Q: What does r2SCAN meta-GGA give for an O atom (bonded to 3 In and 1 Ga; 3.23 Å from the defect) at an O vacancy (charge 0; the missing O was bonded to 2 Ga and 1 Zn; nearest metals Zn at 1.5 Å, Ga at 1.5 Å, Ga at 2.6 Å, In at 3.3 Å and In at 3.8 Å) in a-InGaZnO4 (low density, 5.24 g/cc) (remark: not checked against measurements; a learned potential made the glass; includes a lasting rearrangement of the glass; with the core hole its sign may differ)?
A: The O 1s binding energy shift in the initial-state approximation, relative to the O mean in the pristine film is -0.02 eV and the O 1s binding energy shift in the initial-state approximation, relative to the same atom without the defect is 0.01 eV.

Q: What does HSE06 hybrid DFT give for w-AlN with 12.5% Hf and 4.17% compensating vacancies on the cation sublattice (stress-free, one quasi-random Al40Hf6N48 cell) (remark: this method missed its lab check)?
A: The calculated bandgap energy (counting any defect levels) is 4.03 eV.

Q: What does RPBE + defect scattering theory give for substitutional O (O_Ru) in the off-centre configuration in Ru2Si (Pnma, no. 62) (the 4c Ru site whose nearest neighbor is Si at 2.45 Å) (remark: not checked against measurements)?
A: The Tr(Δρ0)/(3c) (c → 0) is 35.7 μΩ cm per at.%.

Q: What does HSE06 on r2SCAN geometries give for an In atom (bonded to 5 O at 2.07 to 2.32 Å) in amorphous In-Ga-Zn-O (In:Ga:Zn = 3:1:1) (defect-free, quenched sample 2) (remark: such values missed their lab check, which had only other elements; a learned potential made the glass)?
A: The C_Q (e²qQ/h) of ¹¹⁵In is 210 MHz.

Task: estimate the r2SCAN meta-GGA result for the Li interstitial defect in hydrogenated a-C with 36 at.% H (charge +1, mean over cells' lowest sites) (remark: the glass is a bond-switching model).
Answer: Bader charge of Li 0.90 e and net magnetic moment (spin) 0 μ_B

Task: estimate the r2SCAN-D4/SMD//B3LYP-D4 result for the aqueous cleavage of the Si-N bond of Si(OH)3-NH2 (a cluster model of silicon nitride) by HF with acetic acid (3 further explicit waters, etchant at 1 mol/L, its parts already together, associative path) (remark: this method missed its lab check; ωB97M-V's Si-N barriers are far below those from measured etch rates).
Answer: Gibbs energy of activation at 25 °C taken as the largest increase from the reactants or any preceding minimum 14.2 kJ mol⁻¹ and log10 of the per-bond transition state theory rate in s⁻¹ at 25 °C with 1 M preformed etchant complex 10.3

Q: What does scalar-relativistic CCSD(T) give for the scandium–gallium neutral-atom pair in isolation (lowest electronic state found, classical scattering by the repulsive part of the potential, by centre-of-mass energy) (remark: not checked against measurements)?
A: The elastic momentum-transfer cross section Qm at 100 eV is 3.67 Å², the elastic momentum-transfer cross section Qm at 300 eV is 2.13 Å², the elastic momentum-transfer cross section Qm at 1000 eV is 1.07 Å² and the elastic momentum-transfer cross section Qm at 3000 eV is 0.545 Å².

Task: estimate the r2SCAN with HSE06 band edges result for P at the Mg position in MgO (Fm-3m, no. 225) (remark: an unsure finite-size correction; the host's gap may be too narrow).
Answer: (+1/+3) transition level above the valence band 3.34 eV and (+1/+3) transition level below the conduction band 3.20 eV

Task: estimate the HSE06 on r2SCAN geometries result for an O atom (bonded to 1 In and 2 Zn; 3.52 Å from the defect) at interstitial H (charge -1; as a hydroxyl; nearest metals Zn at 2.3 Å, Zn at 2.5 Å, Zn at 2.6 Å, In at 2.9 Å and Zn at 2.9 Å) in amorphous In-Ga-Zn-O (In:Ga:Zn = 1:1:2) (remark: such values missed their lab check; a learned potential made the glass; it may ionize in a larger cell; metals trap two of the electrons, and in HSE06 such forms are almost never as stable as charge +1; includes a lasting rearrangement of the glass).
Answer: ¹⁷O quadrupole coupling C_Q (eQV_zz/h) 4.03 MHz

Q: What does HSE06 ΔSCF on r2SCAN+rVV10 geometries give for a surface O atom (bonded to H and 2 Zn; accepting an H bond from O; 0.2 Å above the adsorbate-free surface's top heavy atom) beside reacted acetic acid (split into C2H3O2 (on Zn) and H (on O)) on hydroxylated wurtzite ZnO(0001) surface with 5.6 OH per nm² in bridge sites (coverage 0.92 per nm²) (remark: the slab has an unscreened polarization field; the slab's own field lowers the top's lines by roughly 0.2 eV against the substrate's; other products may be lower)?
A: The binding energy Eb of the oxygen 1s level with respect to the vacuum level of the surface without adsorbates (calibrated to one measured line) is 534.67 eV and the EB(O 1s) − EB(substrate O 1s) is 1.55 eV.

Task: estimate the r2SCAN-D4//ωB97X-D3(BJ) result for the gas-phase reaction Al(CH3)3 + cyclo[OSiH2OSiH2OSiH2] → Al(OSiH2OSiH2OSiH2CH3)(CH3)2 (second reactant: a molecular model of a siloxane ring of three Si; surface modeled: silica) (remark: not checked against measurements).
Answer: activation enthalpy ΔH‡ at 298 K for the singlet pathway from isolated reactants 15.2 kJ mol⁻¹

Task: estimate the r2SCAN+rVV10 result for an F atom (bonded to B; accepting 2 H bonds from O) of intact adsorbed BF3 on amorphous SiO2 surface at a coverage of 4.1 OH per nm² (coverage 0.69 per nm²) (remark: one small patch, and a learned potential made the glass; the surface is metastable, as it has a lower form; at best metastable, as a reacted form is lower).
Answer: F–B bond length 1.41 Å, shortest accepted hydrogen-bond distance r(H···A) with O as donor 1.88 Å and vertical distance above the highest heavy atom of the adsorbate-free surface 0.4 Å

Q: What does ωB97M-V//ωB97X-D3(BJ) give for the reaction GeF2(OH)2(g) → GeF(OH)2(g) + F(g) (remark: not checked against measurements)?
A: The bond dissociation energy (BDE) at 0 K is 5.36 eV.

Q: What does TASK give for an O vacancy near the interface of nitrided SiO2 on the polar faces of 4H-SiC (2.3 Å into the amorphous SiO2 from interface 2, the C face, (000-1), of 4H-SiC against nitrided SiO2, at a site bonded to 2 Si) (remark: one site in one model; not converged with the cell's size; the same calculation in HSE06 missed its lab check)?
A: The effective correlation energy U for defect charge q = +1 is -1.08 eV.

Task: estimate the PBE0-D3(BJ)/SMD//B3LYP-D4 with no outer waters result for the aqueous conversion of [Cd(HO2)2(H2O)4] (octahedral, singlet, ligand bound by 2 O, protonated at O ×2) to [Cd(HO2)(H2O2)(OH)(H2O)2] (square pyramidal, singlet, ligand bound by 1 O and 1 OH, protonated at O ×2 and coordinated O) (balanced by liquid water; ligand, in any protonation state: peroxide) (remark: not checked against measurements).
Answer: standard Gibbs free energy change at 25 °C -12.7 kJ mol⁻¹

Q: What does DD-RSH-CAM give for Gd at the Si position in Si2CN4 (Aea2, no. 41) (remark: this method missed its lab check; 4f levels left out)?
A: The (−1/0) acceptor level above the valence band is 1.79 eV and the (−1/0) acceptor level below the conduction band is 5.68 eV.